Simulation summary

| Crystal | System | Functional | Remark | Result |
|---|---|---|---|---|
| amorphous In-Ga-Zn-O (In:Ga:Zn = 4:1:1) | O atom (bonded to 2 In and 1 Ga at 1.83 to 2.15 Å), sample 4, generated by quenching, no defect introduced | r2SCAN with semicore states | such values missed their lab check; a learned potential made the glass | quadrupole coupling C_Q of ¹⁷O 4.88 MHz |
| InGaZnO₄ (amorphous, quench rate = 270 K/ps) | O atom (bonded to 2 In and 1 Ga; 3.50 Å from the defect) at interstitial H (charge -1; as a hydroxyl; nearest metals Zn at 2.5 Å, In at 2.7 Å, Ga at 2.9 Å, In at 3.0 Å and In at 3.0 Å) | r2SCAN | such values missed their lab check; a learned potential made the glass; it may ionize in a larger cell; metals trap two of the electrons, and in HSE06 such forms are almost never as stable as charge +1 | quadrupole coupling C_Q of ¹⁷O 2.64 MHz; field-gradient asymmetry η 0.86 |
| amorphous In-Ga-Zn-O (In:Ga:Zn = 5:1:6) | O atom (bonded to 1 In and 3 Zn; 3.95 Å from the defect) at interstitial H (charge -1; as a hydroxyl; nearest metals Zn at 2.4 Å, Zn at 2.5 Å, Zn at 2.5 Å, Ga at 2.7 Å and In at 2.8 Å) | LAK on r2SCAN geometries | such values missed their lab check; a learned potential made the glass; it may ionize in a larger cell; metals trap two of the electrons, and in HSE06 such forms are almost never as stable as charge +1; includes a lasting rearrangement of the glass; the sign means little, as η is near 1 | quadrupole coupling C_Q of ¹⁷O -2.86 MHz |
| amorphous indium-gallium oxide (3:1 In:Ga) | O atom (bonded to 2 In and 1 Ga at 1.79 to 2.12 Å), sample 2, generated by quenching, no defect introduced | r2SCAN | such values missed their lab check; a learned potential made the glass | quadrupole coupling C_Q of ¹⁷O 4.57 MHz; field-gradient asymmetry η 0.54 |
| amorphous In-Ga-Zn-O (In:Ga:Zn = 2:1:3) | O atom (bonded to 1 In and 2 Ga; 3.65 Å from the defect) at an O vacancy holding two H (charge +2; as one H on metal and a hydroxyl; the missing O was bonded to 1 In and 2 Zn; nearest metals Zn at 1.9 Å, In at 2.2 Å, Zn at 2.4 Å, In at 3.1 Å and Zn at 3.6 Å) | LAK on r2SCAN geometries | such values missed their lab check; a learned potential made the glass | quadrupole coupling C_Q of ¹⁷O 4.80 MHz |
| amorphous In-Ga-Zn oxide (In:Ga:Zn = 1:4:1) | O atom (bonded to 1 In, 1 Ga and 2 Zn; 3.96 Å from the defect) at interstitial H (charge +1; as a hydroxyl; nearest metals Ga at 2.5 Å, Zn at 2.5 Å, In at 3.0 Å, Ga at 3.4 Å and In at 3.4 Å) | LAK on r2SCAN geometries | such values missed their lab check; a learned potential made the glass | quadrupole coupling C_Q of ¹⁷O -1.32 MHz |
| amorphous In-Ga-Zn oxide (In:Ga:Zn = 1:3:2) | O atom (bonded to 2 Ga and 1 Zn at 1.81 to 2.02 Å), defect-free, quenched sample 7 | r2SCAN | such values missed their lab check; a learned potential made the glass | quadrupole coupling C_Q of ¹⁷O 3.65 MHz; field-gradient asymmetry η 0.89 |
| a-In₂O₃ | O atom (bonded to 4 In at 2.06 to 2.57 Å), sample 3, generated by quenching, no defect introduced | r2SCAN with semicore states | such values missed their lab check; a learned potential made the glass | quadrupole coupling C_Q of ¹⁷O 3.31 MHz |
| amorphous In-Ga-Zn-O (In:Ga:Zn = 1:1:4) | O atom (bonded to 2 In, 1 Ga and 1 Zn; 2.97 Å from the defect) at an O vacancy (charge +2; the missing O was bonded to 1 In and 3 Zn; nearest metals Zn at 2.0 Å, Zn at 2.3 Å, In at 2.4 Å, Zn at 2.6 Å and Zn at 3.3 Å) | HSE06 on r2SCAN geometries | such values missed their lab check; a learned potential made the glass | quadrupole coupling C_Q of ¹⁷O 2.60 MHz |
| amorphous In-Ga-Zn-O (In:Ga:Zn = 4:2:3) | O atom (bonded to 1 In and 3 Zn; 3.00 Å from the defect) at an O vacancy holding two H (charge +2; as one H on metal and a hydroxyl; the missing O was bonded to 1 In, 1 Ga and 2 Zn; nearest metals Ga at 1.8 Å, Zn at 2.1 Å, In at 2.5 Å, Zn at 2.9 Å and Zn at 3.5 Å) | LAK on r2SCAN geometries | such values missed their lab check; a learned potential made the glass | quadrupole coupling C_Q of ¹⁷O 1.84 MHz |
| amorphous gallium-zinc oxide (1:1 Ga:Zn) | O atom (bonded to 2 Ga and 1 Zn at 1.81 to 1.96 Å), sample 2, generated by quenching, no defect introduced | r2SCAN with semicore states | such values missed their lab check; a learned potential made the glass | quadrupole coupling C_Q of ¹⁷O 5.07 MHz |
| amorphous In-Ga-Zn oxide (In:Ga:Zn = 2:1:1) | O atom (bonded to 3 In and 1 Ga; 3.33 Å from the defect) at interstitial H (charge +1; as a hydroxyl; nearest metals Ga at 2.5 Å, In at 2.6 Å, In at 2.6 Å, Zn at 2.8 Å and In at 2.9 Å) | r2SCAN | such values missed their lab check; a learned potential made the glass; the sign means little, as η is near 1 | quadrupole coupling C_Q of ¹⁷O 2.13 MHz; field-gradient asymmetry η 0.97 |
| amorphous In-Ga-Zn-O (In:Ga:Zn = 1:2:1) | O atom (bonded to 3 Ga; 3.52 Å from the defect) at an O vacancy holding one H (charge +1; as H on metal; the missing O was bonded to 1 In, 2 Ga and 1 Zn; nearest metals Ga at 1.8 Å, Ga at 2.1 Å, In at 2.2 Å, Zn at 2.4 Å and Zn at 3.6 Å) | HSE06 on r2SCAN geometries | such values missed their lab check; a learned potential made the glass | quadrupole coupling C_Q of ¹⁷O 5.90 MHz |
| amorphous In-Ga-Zn-O (In:Ga:Zn = 3:1:2) | O atom (bonded to 1 In and 2 Ga; to 1 In, 2 Ga and 1 Zn without the defect; 1.84 Å from the defect) at interstitial H (charge +1; as a hydroxyl; nearest metals Zn at 2.2 Å, Ga at 2.5 Å, Ga at 2.8 Å, Zn at 2.8 Å and In at 3.0 Å) | LAK on r2SCAN geometries | such values missed their lab check; a learned potential made the glass | quadrupole coupling C_Q of ¹⁷O 4.11 MHz |
| amorphous gallium-zinc oxide (1:2 Ga:Zn) | O atom (bonded to 2 Ga and 1 Zn; 2.91 Å from the defect) at an O vacancy holding one H (charge -1; as H on metal; the missing O was bonded to 2 Ga and 2 Zn; nearest metals Ga at 1.8 Å, Zn at 2.6 Å, Zn at 2.8 Å, Zn at 3.3 Å and Zn at 3.4 Å) | r2SCAN | such values missed their lab check; a learned potential made the glass; metals trap two of the electrons, and in HSE06 such forms are almost never as stable as charge +1; includes a lasting rearrangement of the glass | quadrupole coupling C_Q of ¹⁷O 4.51 MHz; field-gradient asymmetry η 0.17 |
| amorphous In-Ga-Zn oxide (In:Ga:Zn = 2:2:1) | O atom (bonded to 2 Ga and 1 Zn; 3.47 Å from the defect) at interstitial H (charge +1; as a hydroxyl; nearest metals Ga at 2.3 Å, Zn at 2.6 Å, Ga at 2.9 Å, In at 3.1 Å and Ga at 3.2 Å) | r2SCAN | such values missed their lab check; a learned potential made the glass; includes a lasting rearrangement of the glass; the sign means little, as η is near 1 | quadrupole coupling C_Q of ¹⁷O 5.24 MHz; field-gradient asymmetry η 0.90 |
| amorphous In-Ga-Zn-O (In:Ga:Zn = 10:1:1) | O atom (bonded to 3 In and 1 Zn at 2.11 to 2.16 Å), sample 1, generated by quenching, no defect introduced | LAK on r2SCAN geometries | such values missed their lab check; a learned potential made the glass | quadrupole coupling C_Q of ¹⁷O 1.59 MHz |
| amorphous gallium-zinc oxide (2:1 Ga:Zn) | O atom (bonded to 2 Ga and 1 Zn; 3.10 Å from the defect) at interstitial H (charge +1; as a hydroxyl; nearest metals Zn at 2.3 Å, Ga at 2.4 Å, Zn at 2.6 Å, Zn at 2.8 Å and Ga at 3.1 Å) | HSE06 on r2SCAN geometries | such values missed their lab check; a learned potential made the glass | quadrupole coupling C_Q of ¹⁷O 5.01 MHz |
| amorphous In-Ga-Zn-O (In:Ga:Zn = 5:1:3) | O atom (bonded to 4 In; 3.60 Å from the defect) at an O vacancy (charge +2; the missing O was bonded to 3 In; nearest metals In at 2.3 Å, In at 2.6 Å, In at 2.6 Å, Zn at 2.9 Å and In at 2.9 Å) | HSE06 on r2SCAN geometries | such values missed their lab check; a learned potential made the glass | quadrupole coupling C_Q of ¹⁷O 3.74 MHz |
| amorphous In-Ga-Zn oxide (In:Ga:Zn = 3:2:1) | O atom (bonded to 2 In and 1 Zn; 3.80 Å from the defect) at an O vacancy holding two H (charge +2; as one H on metal and a hydroxyl; the missing O was bonded to 2 In and 1 Zn; nearest metals In at 1.9 Å, Zn at 2.3 Å, In at 2.6 Å, Ga at 2.9 Å and Ga at 3.3 Å) | LAK on r2SCAN geometries | such values missed their lab check; a learned potential made the glass | quadrupole coupling C_Q of ¹⁷O 5.80 MHz |
| amorphous indium-zinc oxide (2:1 In:Zn) | O atom (bonded to 1 In and 2 Zn; 2.81 Å from the defect) at an O vacancy (charge +2; the missing O was bonded to 3 In and 1 Zn; nearest metals Zn at 1.9 Å, In at 2.3 Å, In at 2.6 Å, In at 2.7 Å and In at 3.2 Å) | r2SCAN | such values missed their lab check; a learned potential made the glass | quadrupole coupling C_Q of ¹⁷O 5.94 MHz; field-gradient asymmetry η 0.64 |
| amorphous In-Ga-Zn-O (In:Ga:Zn = 1:3:6) | O atom (bonded to 1 Ga and 2 Zn; 3.85 Å from the defect) at an O vacancy (charge +2; the missing O was bonded to 1 In and 3 Zn; nearest metals Zn at 2.2 Å, In at 2.4 Å, Zn at 2.8 Å, Ga at 3.0 Å and Zn at 3.0 Å) | r2SCAN | such values missed their lab check; a learned potential made the glass | quadrupole coupling C_Q of ¹⁷O 5.29 MHz; field-gradient asymmetry η 0.29 |
| amorphous Ga-Zn oxide (Ga:Zn = 5:1) | O atom (bonded to 3 Ga; 3.42 Å from the defect) at interstitial H (charge +1; as a hydroxyl; nearest metals Zn at 2.4 Å, Ga at 2.6 Å, Ga at 2.6 Å, Zn at 2.8 Å and Zn at 2.8 Å) | LAK on r2SCAN geometries | such values missed their lab check; a learned potential made the glass | quadrupole coupling C_Q of ¹⁷O 5.76 MHz |